Computed values

compound	space group	case	functional	remark	result
product complex (PC) for the silylation SiH3N(CH3)2(g) + SiH2Cl2(g) → SiH3SiHCl2(g) + HN(CH3)2(g)	-	singlet spin state	ωB97M-V//ωB97X-D3(BJ)	not checked against measurements	enthalpy change from the free reactants at 298 K 23.2 kJ mol⁻¹
a-Si3N4 surface bearing 4.3 NH2 groups and 4.3 NH groups per nm²	-	reaction C5HF6O2* + H2O → Hhfac + OH* at a full inhibitor layer of hexafluoroacetylacetone (enol) (bound by Hhfac + NH2* → C5HO2F6* + NH3; 1.7 per nm²), at a gas pressure of 10 Pa, in a 1.16 nm² simulation cell	transition-state theory on r2SCAN+rVV10	this method missed its lab check on layers' densities and losses; its edge-sharing tetrahedra may be unusually reactive; one patch of a glass that a learned potential made; the slab has a lower form	log10(k_des/s⁻¹) of the gaseous product at 250 °C 9.7; log10 of the probability of reaction per gas-surface collision at 250 °C -12.8
gaseous HfCl(OH)3⁺	-	doublet, cation of: chlorotrihydroxohafnium	ωB97X-D3(BJ)	-	lowest Hirshfeld fragment spin population of a hydroxo (OH) ligand 0.00; highest Hirshfeld fragment spin population among the hydroxido ligands 0.44
the reaction BHOCH(CH2N(CH3)2)(CH3)* → dmap* + BH* on Ni(111)	-	dmap: 1-dimethylamino-2-propoxide	r2SCAN+rVV10//rev-vdW-DF2	the same calculation in rev-vdW-DF2 missed its lab check	forward barrier E_a,fwd, referenced to the adsorbed reactant 1.17 eV
ordered Hf0.5Zr0.5O2	Pc	aluminum atom occupying a zirconium lattice site, polar orthorhombic polymorph, (001) planes occupied alternately by hafnium and zirconium, defect with net charge 0, electron spin 1/2 and symmetry close to C1	hybrid DFT (HSE06)	a lower, rearranged state exists	net spin magnetization summed over all Al sites -0.01 electrons; net spin magnetization summed over all Hf sites -0.01 electrons; net spin magnetization summed over all O sites 1.03 electrons; net spin magnetization summed over all Zr sites -0.01 electrons
NiAl	Pm-3m	interstitial B	DFT (r2SCAN)	not checked against measurements	formation energy relative to the most stable B site in the extreme Ni-rich limit, where a native defect has zero formation energy 1.89 eV; formation energy relative to the most stable B site in the extreme Al-rich limit, where a native defect has zero formation energy 1.22 eV; E_f − E_f,min for B sites at mid-range chemical potentials 1.38 eV
a-HfO2 with a surface OH coverage of 6.7 per nm²	-	reaction [C6H6N]* + Ru(EtCp)2 → EtCp* + [C6H6N]Ru(EtCp) (Ru(EtCp)2 = bis(ethylcyclopentadienyl)ruthenium) at a full inhibitor layer of aniline (bound by aniline + OH* → C6H6N* + H2O; 4.2 per nm²), 1.19 nm² surface unit cell	rev-vdW-DF2//r2SCAN+rVV10	not checked against measurements; from a constrained structure, not a true saddle; one patch of a glass that a learned potential made	E_TS relative to the separated reactants 5.12 eV; activation barrier relative to the adsorbed state 5.80 eV
gas-phase dissociation ZnEt(NHMe) → ZnEt + NHMe	-	-	B2GP-PLYP-D3(BJ)//ωB97X-D3(BJ)	not checked against measurements	bond strength (BDE, 0 K) 3.17 eV
alpha-quartz SiO2	P3221	complex of a sulfur atom occupying an oxygen lattice site and hydrogen at an interstitial site, charge -1, atom: S with 2 Si at 2.02 to 2.40 Å, part of the defect	PBEsol ΔSCF on r2SCAN geometries	such values missed their lab check, which had only other elements	ΔE_B(S 2p) relative to S_O (q = 0) -2.42 eV
InGaZnO4	P2/m	complex of a nitrogen atom occupying an oxygen lattice site and an oxygen-site vacancy, Ga/Zn row ordering, q = -1, O site (neighbors: 2 Ga at 1.88–2.15 Å, 2 Zn at 1.97 Å) plus O site (neighbors: 2 Ga at 1.90 Å, 2 Zn at 1.99–2.34 Å)	DFT (r2SCAN)	-	Bader charge of one O atom 3.5 Å from the defect center -1.31 e; Bader charge of one Ga atom 3.6 Å from the defect center 1.92 e; Bader charge of one O atom 4.0 Å from the defect center -1.30 e; average Bader charge of 3 O atoms 4.1 Å from the defect center -1.30 e
gas-phase dissociative ionization e⁻ + IrMeF → IrMe⁺ + F + 2 e⁻	-	-	CCSD(T)//ωB97X-D3(BJ)	not checked against measurements; a ground state's spin is unsure	0 K thermochemical limit for the reaction 12.39 eV
Br atom transfer from adsorbed SiBr3 to the Si-terminated TaSi2(10-12) surface, leaving SiBr2*	-	-	RPBE//rev-vdW-DF2	not checked against measurements	reaction energy for separately adsorbed reactants and products -0.25 eV
TaN	P-6m2	aluminum diffusion by exchange with a vacancy, N-site substitutional–vacancy pair, vacancy also on the N site	optB86b-vdW on r2SCAN geometries	not checked against measurements; may not be converged with the cell's size	vacancy–solute binding energy, positive for attraction 0.76 eV
SiMe4 adsorbed on fluorinated β-Ga2O3(010), with 2.9 terminal F and 8.7 bridging F per nm²	-	molecular adsorption, coverage 0.73 nm⁻²	ωB97M-V//r2SCAN+rVV10	not checked against measurements; the surface is metastable, as it has a lower form; a bond of the surface opens	adsorption energy, defined as E(adsorbate/surface) − E(surface) − E(free adsorbate) -0.71 eV
product complex of the gas-phase reaction Zr(N(CH3)2)4 + HOSiH2OSiH2OH → Zr(OSiH2OSiH2OH)(N(CH3)2)3 + HN(CH3)2	-	singlet; second reactant: a molecular model of a pair of neighbouring silanols; surface modeled: silica	ωB97M-V//ωB97X-D3(BJ)	not checked against measurements	enthalpy change from the free reactants at 298 K -199.4 kJ mol⁻¹
antipolar orthorhombic (Pbca) HfO2 with Al on 12.5% of the cation sites and compensating vacancies on 3.12% of the O sites, with the dopants clustered on neighbouring sites	-	σ = 0, Hf28Al4O62 supercell	DFT-LDA	not checked against measurements	energy relative to the polar o-phase (Pca2_1) -19.3 meV per formula unit
amorphous multicomponent oxide with In, Ga and Zn cations in a mole ratio of 1:3:2	-	O atom (bonded to 2 Ga and 1 Zn at 1.84 to 1.91 Å), sample 3, generated by quenching, no defect introduced	r2SCAN with semicore states	such values missed their lab check; a learned potential made the glass	¹⁷O QCC (C_Q) 5.69 MHz
aqueous cleavage of the Ga-N bond of Ga(OH)2(H2O)-NHGa(OH)2(H2O) (a cluster model of GaN) by NH2OH (by its O)	-	pathway with the entering group first bound to the metal, at 1 M etchant with 3 more explicit waters	PBE0-D3(BJ)/SMD//B3LYP-D4	this method missed its lab check; the metal has fewer neighbors than in many solids, so may react far more easily than its film; the metal may hold too few waters; ωB97M-V's barriers on metals are below measured ones; forms with a further bridge, which can be much lower, were left out	effective activation Gibbs energy at 25 °C (maximum rise above the lowest preceding minimum, reactants included) 66.7 kJ mol⁻¹; log10 of the per-bond transition state theory rate in s⁻¹ at 25 °C in 1 M etchant 1.1
clean Co(0001)	-	O atom (in Cl3MoO; bonded to Mo, and to 3 Co of the surface) of the adsorbed product of the step MoOCl4 → MoOCl3* + Cl*, coverage = 1.19/nm2	RPBE ΔSCF on r2SCAN+rVV10 geometries	not checked against measurements; the product may have lower forms	O 1s XPS chemical shift referenced to O bonded to Mo in the free MoOCl4 molecule after addition of the adsorbate-free surface's work function -3.78 eV
amorphous In-Zn-O with In:Zn = 1:1	-	O atom (of a hydroxyl; neighbours Zn at 2.17 Å (which has 5 O), In at 2.28 Å (6 O), In at 2.30 Å (6 O); H at 0.972 Å; 0.97 Å from the defect) at interstitial H (charge -1; as a hydroxyl; nearest metals In at 2.3 Å, In at 2.7 Å, Zn at 2.8 Å, In at 2.8 Å and Zn at 3.0 Å)	HSE06 on r2SCAN geometries	such values missed their lab check; a learned potential made the glass; it may ionize in a larger cell; metals trap two of the electrons, and in HSE06 such forms are almost never as stable as charge +1; includes a lasting rearrangement of the glass	¹⁷O QCC (C_Q) -6.52 MHz; EFG asymmetry parameter η 0.48
amorphous multicomponent oxide with In, Ga and Zn cations in a mole ratio of 2:2:1	-	O atom (bonded to 1 In, 1 Ga and 1 Zn; 2.11 Å from the defect) at interstitial H (charge -1; as a hydroxyl; nearest metals Zn at 2.4 Å, Zn at 2.5 Å, In at 2.8 Å, In at 2.9 Å and In at 2.9 Å)	DFT (r2SCAN)	such values missed their lab check; a learned potential made the glass; metals trap two of the electrons, and in HSE06 such forms are almost never as stable as charge +1; includes a lasting rearrangement of the glass	¹⁷O QCC (C_Q) 5.12 MHz; EFG asymmetry parameter η 0.17
gaseous Si(CF3)3	-	name: tris(trifluoromethyl)silicon	ωB97X-D3(BJ)	-	E_ZPE 1.182 eV
clean Mo(110)	-	reaction iPrOH → C3H7O* + H* (by C-H scission; iPrOH = isopropanol), 1.12 nm² surface unit cell	RPBE//r2SCAN+rVV10	r2SCAN+rVV10 missed its lab check on barriers	activation barrier relative to the adsorbed state 0.94 eV; E_TS relative to the separated reactants 0.81 eV
amorphous In-Ga oxide (In:Ga = 1:2)	-	In atom (bonded to 6 O; 3.96 Å from the defect) at interstitial H (charge -1; as H on metal; nearest metals Ga at 1.8 Å, In at 1.9 Å, In at 2.7 Å, Ga at 2.9 Å and Ga at 3.4 Å)	DFT (r2SCAN)	not checked against measurements; a learned potential made the glass; usually not the lowest form at this charge; without the cell's charged background, about 0.2 eV higher per unit of positive charge; with the core hole its sign may differ	initial-state In 1s core-level binding energy shift relative to the In average in the defect-free film -0.34 eV; initial-state In 1s core-level shift (CLS) from the same atom's binding energy in the pristine structure -0.13 eV